First-principles data

According to r2SCAN+SOC, neutral antisite W on the Ta sublattice (site 2 of 3) in Ta2NbW3 (Cmmm, No. 65) (36 atoms per supercell, pure elements as reference) (remark: doubtful: it includes the strain energy of another functional's geometry) has an energy of formation of -0.08 eV. According to r2SCAN+SOC, a neutral Ca vacancy in CaLaRh2 (P4/mmm) (32-atom cell, from the pure elements) has an energy of formation of 2.61 eV.